Q: What does r2SCAN+rVV10 give for $\mathrm{Cl_{B}}$ in CrB-type niobium monoboride (Cmcm, no. 63) (substituted fraction x = 1/14)?
A: The density of states within about 0.4 eV of the Fermi energy is 0.341 states/eV per atom.

Task: estimate the DFT-LDA result for Y$_{6}$BiSe$_{5}$ (C2/m, no. 12).
Answer: density of states within about 0.4 eV of the Fermi energy 0.456 states/eV per atom

Q: What does vdW-DF2 give for TiCo$_{3}$ (C2/m, no. 12)?
A: The density of states within about 0.4 eV of the Fermi energy is 1.552 states/eV per atom and the maximum site-projected spin moment is 0.000 μ_B.

Q: What does optB88-vdW give for $\mathrm{V_{Se}}^{×}$ (site 4 of 6) in PdZrMoSe$_{6}$ (Cm, no. 8) (27-site supercell)?
A: The density of states within about 0.4 eV of the Fermi energy is 0.349 states/eV per atom.